[r2SCAN+rVV10] realgar (tetraarsenic tetrasulfide), (0 1 0) slab: surface energy σ = 0.2 J m-2
[r2SCAN+rVV10] Zr4PbC2 (space group Cmcm, No. 63), (0 1 1) slab: surface energy σ = 2.0 J m-2
[r2SCAN] Pb15Zr16VO48 (space group P1, No. 1), (1 1 1) slab (remark: perhaps lowered by a distortion): surface energy σ = 0.9 J m-2
[r2SCAN+rVV10] CdZnGe2As4 (space group I-4, No. 82), (1 0 0) slab: surface energy σ = 0.8 J m-2
[r2SCAN] ZrIrSb (space group F-43m, No. 216), (1 0 0) slab: surface energy σ = 2.0 J m-2
[r2SCAN] Ca6Pt5 (space group Immm, No. 71), (0 0 1) slab: surface energy σ = 0.8 J m-2
[r2SCAN] Ag5SiO4 (space group Pnnm, No. 58), (0 0 1) slab (remark: perhaps lowered by a distortion): surface energy σ = 0.6 J m-2
[r2SCAN] PbMg40Zn7N32 (space group Imm2, No. 44), (0 1 0) slab (remark: perhaps lowered by a distortion): surface energy σ = 1.6 J m-2
[r2SCAN] brown phase BaNd2CuO5, (0 0 1) slab: surface energy σ = 1.3 J m-2
[r2SCAN+rVV10] Ni3Bi2S2 (space group I213, No. 199), (2 1 1) slab, spin polarisation off: surface energy σ = 0.9 J m-2
[r2SCAN] MgZnO2 (space group Pmc21), (120) surface: surface energy σ = 1.3 J m-2
[r2SCAN] LaAl3Ge3 (space group R-3), (11-26) surface: surface energy σ = 0.8 J m-2